First-principles data

| Compound | Space group | Case | Theory | Plasma energy in r2SCAN, with any correction for spin-orbit coupling [eV] |
|---|---|---|---|---|
| Al2SbTe | P4/mmm | spin-orbit: if heavy | the bands' velocities (r2SCAN, with PBEsol's spin-orbit correction) | 6.04 |
| Hf3C2N | P-3m1 | spin-orbit: if heavy | the bands' velocities (r2SCAN, with PBEsol's spin-orbit correction) | 5.45 |